Pt₂Ag₆Au (C2/m) by r²SCAN → computed fundamental gap including spin–orbit effects 0.00 eV
Ni₅Pt₂Cu₂ (C2/m) by r²SCAN → computed fundamental gap including spin–orbit effects 0.00 eV
Pd₁₃Sb₂ (P1̄) by r²SCAN → computed fundamental gap including spin–orbit effects 0.00 eV
La₄SiTe₃ (P2/c) by HSE06 → computed fundamental gap including spin–orbit effects 0.00 eV
La₂Pt₂Au (P4/mbm) by r²SCAN → computed fundamental gap including spin–orbit effects 0.00 eV
WNiP8 (P-31c) by r²SCAN → computed fundamental gap including spin–orbit effects 0.00 eV
Sr3CuAu3 (C2/m) by r²SCAN → computed fundamental gap including spin–orbit effects 0.00 eV
La₂Ti₃O₉ (C2/m) by HSE06 → computed fundamental gap including spin–orbit effects 3.56 eV
Ba₈Au₂In₃ (Cmmm) by r²SCAN → computed fundamental gap including spin–orbit effects 0.00 eV
Tl₄CaCdO₈ (R3m) by r²SCAN → computed fundamental gap including spin–orbit effects 0.00 eV
PbBi₂RuO₈ (P2/m) by r²SCAN → computed fundamental gap including spin–orbit effects 0.00 eV
Ba₄Ag₂Au (C2/m) by r²SCAN → computed fundamental gap including spin–orbit effects 0.00 eV
Y₃FeSn₃ (C2/m) by r²SCAN → computed fundamental gap including spin–orbit effects 0.00 eV
Y₂CoPtAl₄ (Amm2) by r²SCAN → computed fundamental gap including spin–orbit effects 0.00 eV
CaZnPb (P6₃mc) by HSE06 → computed fundamental gap including spin–orbit effects 0.00 eV
Pt₂SnTe₃ (P3̄m1) by HSE06 → computed fundamental gap including spin–orbit effects 0.00 eV
La₃GaTe₂ (Fddd) by HSE06 → computed fundamental gap including spin–orbit effects 0.00 eV
Sc₂HfZr₂ (Cmcm) by r²SCAN → computed fundamental gap including spin–orbit effects 0.00 eV
Pd₂InS₃ (P3̄m1) by HSE06 → computed fundamental gap including spin–orbit effects 0.00 eV
Ag₂BiAsTe₄ (P2/m) by HSE06 → computed fundamental gap including spin–orbit effects 0.00 eV
SrPd₂Bi (R3̄m) by r2SCAN+rVV10 → computed fundamental gap including spin–orbit effects 0.00 eV
Pt₂TaGa (P4/mmm) by r²SCAN → computed fundamental gap including spin–orbit effects 0.00 eV
AcCrOsO₆ (P312) by r2SCAN+U → computed fundamental gap including spin–orbit effects 0.00 eV
YbPd2As2 (I4/mmm) by HSE06 → computed fundamental gap including spin–orbit effects 0.00 eV
RbKHg₂BiSb (P3m1) by HSE06 → computed fundamental gap including spin–orbit effects 0.00 eV
Co₂Ni₅Pt₂ (C2/m) by r²SCAN → computed fundamental gap including spin–orbit effects 0.00 eV
BaNp₄O₁₂ (C2/m) by r2SCAN+U → computed fundamental gap including spin–orbit effects 0.95 eV
MnNiRhSn (F-43m) by r²SCAN → computed fundamental gap including spin–orbit effects 0.00 eV
BiScSe (P4/nmm) by HSE06 → computed fundamental gap including spin–orbit effects 0.00 eV
HfNbZn₆ (P4/mmm) by r²SCAN → computed fundamental gap including spin–orbit effects 0.00 eV
CaAg₂Bi₂ (P2₁/m) by HSE06 → computed fundamental gap including spin–orbit effects 0.00 eV
YAuSi₃ (P2/m) by r²SCAN → computed fundamental gap including spin–orbit effects 0.00 eV